We ran RPBE//rev-vdW-DF2 on splitting of SiCl2CH3* into co-products CH3* and SiCl2* on the (110) face of molybdenum (remark: the barrier may be far too high, as the path may not begin at the reactant's lowest pose; further bonds break past the saddle) and found that its Ea from the adsorbed reactant is 2.75 eV.

When P on O's site in α-quartz SiO2 (P3221) is calculated with HSE06 hybrid DFT (remark: not checked against measurements), the zero-phonon line for hole capture in charge state -1 is 4.90 eV, the lattice reorganization energy λ (h⁺ capture, initial q = -1) is 1.05 eV, the mean phonon energy ħω for hole capture at q = -1 is 90 meV, the lower bound on the Huang–Rhys factor S for hole capture in charge state -1 is 11.6, the classical NMP hole-capture barrier (initial charge state -1) is 3.55 eV and the PL band maximum ħω_max for radiative capture of a VBM hole in charge state -1 is 3.85 eV.

When Al on Zn's site next to interstitial O in InGaZnO4 (P2/m) (Ga and Zn ordered in rows, charge 0, spin 1/2, about C1 symmetry) is calculated with DD-PBE0 on HSE06 geometries (remark: this charge is never the stable one), the spin population summed over all Al atoms is -0.01 electrons, the spin population summed over all Ga atoms is 0.00 electrons, the spin population summed over all In atoms is 0.00 electrons, the spin population summed over all O atoms is 1.00 electrons and the spin population summed over all Zn atoms is 0.01 electrons.

When P on Te's site in 2H-MoTe2 (P63/mmc) (with the pure elements as reservoirs) is calculated with rev-vdW-DF2 with HSE06 band edges (remark: not checked against measurements), the E_form (EF at midgap) is 0.41 eV and the most stable charge state with the Fermi level at midgap is -1 e.

When a Zn atom (neighbours O at 1.96, 1.97 and 2.08 Å; H at 1.65 Å; nearest metal Zn at 2.87 Å; 1.65 Å from the defect) at interstitial H (charge -1; as H on metal; nearest metals Zn at 1.7 Å, In at 2.0 Å, Zn at 2.4 Å, Zn at 3.1 Å and Ga at 3.3 Å) in amorphous oxide with a metal composition of In:Ga:Zn = 1:1:4 is calculated with LAK on r2SCAN geometries (remark: such values missed their lab check; a learned potential made the glass; usually not the lowest form at this charge; the sign means little, as η is near 1), the ⁶⁷Zn quadrupole coupling constant (C_Q) is 22.3 MHz and the quadrupolar asymmetry is 0.90.

We ran r2SCAN + T-matrix and Boltzmann transport on Mn at an interstitial site (Mn(i)) in wurtzite aluminum nitride (charge +1, no free-carrier scattering, averaged over directions) (remark: this method missed its lab check on dopants that give free carriers; the defect's scattering is probably a little low) and found that its number density of defects degrading the 300 K lattice thermal conductivity by 10% is 9.8e+18 per cm³ and its number density of defects degrading the 300 K lattice thermal conductivity by 50% is 1.2e+20 per cm³.

When an O atom (bonded to 2 In and 1 Zn; to 3 In and 1 Zn without the defect; 2.09 Å from the defect) at an O vacancy (charge +2; the missing O was bonded to 3 In and 1 Zn; nearest metals In at 2.1 Å, Zn at 2.5 Å, In at 2.6 Å, In at 2.6 Å and In at 3.5 Å) in a-In-Zn-O (cation ratio In:Zn = 1:1) is calculated with r2SCAN meta-GGA (remark: not checked against measurements; a learned potential made the glass; includes a lasting rearrangement of the glass; without the cell's charged background, about 0.2 eV higher per unit of positive charge; with the core hole its sign may differ), the initial-state O 1s core-level binding energy shift relative to the O average in the defect-free film is -0.38 eV and the O 1s binding energy shift in the initial-state approximation, relative to the same atom without the defect is -0.08 eV.

We ran r2SCAN meta-GGA on substitutional Sb on the In site (Sb(In)) in zinc-blende indium phosphide (No. 216) (charge +2, atom: P with 1 Sb at 2.52 Å and 3 In at 2.63 Å, 2.5 Å from the defect) and found that its ground-state partial charge on phosphorus from Bader analysis is -0.72 e and its defect-induced change in the Bader charge on phosphorus is 0.10 e.

When wurtzite-type AlN with boron substituted on 8.33% of the cation sites ((0001) film at +1% biaxial strain, one quasi-random Al44B4N48 cell) is calculated with DFT-LDA (remark: not checked against measurements), the open-circuit longitudinal sound velocity along the c axis is 10.87 km/s.

We ran HSE06 on r2SCAN geometries on an O atom (bonded to 2 In and 1 Ga at 1.89 to 2.19 Å) in amorphous oxide with a metal composition of In:Ga:Zn = 2:1:1 (defect-free, quenched sample 4) (remark: such values missed their lab check; a learned potential made the glass; the sign means little, as η is near 1) and found that its ¹⁷O QCC (C_Q) is 5.16 MHz.

When the tetragonal (P42/nmc) phase of Hf0.25Zr0.75O2 doped with Ca on 3.12% of cation sites, with 1.56% of the O sites vacant for charge compensation (stress-free, one quasi-random Zr24Hf7CaO63 cell) is calculated with r2SCAN meta-GGA (remark: not checked against measurements), the calculated band gap Eg (counting any defect levels) is 4.44 eV.

We ran transition-state theory on rev-vdW-DF2//r2SCAN+rVV10 on the reaction C4H10N* → C4H9* + HN* at a full inhibitor layer of butylamine (bound by BuNH2 → C4H10N* + ½ H2; 6.1 per nm²) on W(110) (clean surface) (1.48 nm² cell) (remark: r2SCAN+rVV10 missed its lab check on layers' densities and losses; the loss may only thin the layer; the product can fall back, so it assumes a further step that takes 1 s; the products may lie far above their lowest places; with estimated vibrations) and found that its lg(r_net / s⁻¹) per site, competing pathways excluded, T = 150 °C is -2.0, its lg(r_net / s⁻¹) per site, competing pathways excluded, T = 250 °C is 1.0, its lg(r_net / s⁻¹) per site, competing pathways excluded, T = 350 °C is 2.8 and its lg(r_net / s⁻¹) per site, competing pathways excluded, T = 450 °C is 2.8.